## LaH₂F in P6₃mc
PET-MAD-S 1.6 (machine-learned potential) results
formation energy referenced to the P63/mmc phases of LaF₃ and LaH₃: 43.20 meV per atom

## La4H11F in Cm
HSE06 results
formation energy referenced to the P63/mmc phases of LaF₃ and LaH₃: 10.79 meV per atom